## VS3 (P21/m)
r2SCAN+rVV10 results
highest phonon frequency: 613 cm-1
mean phonon frequency: 266 cm-1
Debye temperature of the mean phonon frequency: 509 K
widest phonon gap: 182 cm-1
zero point energy: 49.4 meV/atom
isochoric specific heat at 298 K: 0.581 J/(g K)

## NiCrO(PO4) (C2/c)
r2SCAN+U results
highest phonon frequency: 1177 cm-1
highest longitudinal phonon frequency at gamma: 1151 cm-1
mean phonon frequency: 476 cm-1
Debye temperature of the mean phonon frequency: 914 K
widest phonon gap: 322 cm-1
zero point energy: 88.6 meV/atom

## CdIn4Sb4Se (R3m)
r2SCAN+rVV10 results
remark: may be too low, without LO-TO splitting
highest phonon frequency: 211 cm-1

## MgHgS2 (P-4m2)
r2SCAN meta-GGA results
highest phonon frequency: 382 cm-1
highest longitudinal phonon frequency at gamma: 382 cm-1
mean phonon frequency: 196 cm-1
Debye temperature of the mean phonon frequency: 377 K
widest phonon gap: 21 cm-1
zero point energy: 36.5 meV/atom

## fayalite (iron orthosilicate)
r2SCAN+U results
highest phonon frequency: 1009 cm-1
highest longitudinal phonon frequency at gamma: 1009 cm-1
mean phonon frequency: 409 cm-1
Debye temperature of the mean phonon frequency: 785 K
widest phonon gap: 232 cm-1
zero point energy: 76.1 meV/atom
experiment: Debye temperature = 511 K (300 K, from elastic constants, derived from measured elastic moduli at T)

## CdSnAsP (R3m)
r2SCAN+rVV10 results
remark: may be too low, without LO-TO splitting
highest phonon frequency: 346 cm-1

## Cu2CdSiTe2S2 (Fmm2)
r2SCAN meta-GGA results
highest phonon frequency: 462 cm-1
highest longitudinal phonon frequency at gamma: 462 cm-1
mean phonon frequency: 174 cm-1
Debye temperature of the mean phonon frequency: 334 K
widest phonon gap: 68 cm-1
zero point energy: 32.4 meV/atom

## MgCdTe2 (I-42d)
r2SCAN+rVV10 results
highest phonon frequency: 273 cm-1
highest longitudinal phonon frequency at gamma: 273 cm-1
mean phonon frequency: 131 cm-1
Debye temperature of the mean phonon frequency: 251 K
widest phonon gap: 82 cm-1
zero point energy: 24.4 meV/atom